DFT results

When a complex of chlorine incorporated on the carbon sublattice and a carbon-site vacancy in 4H-SiC [P63mc] (4H polytype, charge +3, on the C site with 4 Si at 1.89 Å and the C site with 4 Si at 1.88 to 1.90 Å) is calculated with r²SCAN (remark: such values missed their lab check), the initial-state chemical shift of the C 1s binding energy with respect to the defect-free host, averaged over 2 atoms located 2.6 Å from the center of the defect is 1.35 eV, the initial-state chemical shift of the C 1s binding energy with respect to the defect-free host, averaged over 2 atoms located 2.7 Å from the center of the defect is 1.54 eV, the initial-state chemical shift of the C 1s binding energy with respect to the defect-free host, averaged over 2 atoms located 3.4 Å from the center of the defect is 1.38 eV, the initial-state shift in C 1s core-electron binding energy (ΔCEBE) from its perfect-crystal value, for a single atom 3.5 Å from the defect center is 1.33 eV, the initial-state chemical shift of the C 1s binding energy with respect to the defect-free host, averaged over 2 atoms located 4.0 Å from the center of the defect is 1.19 eV and the initial-state shift in C 1s core-electron binding energy (ΔCEBE) from its perfect-crystal value, for a single atom 4.5 Å from the defect center is 1.14 eV.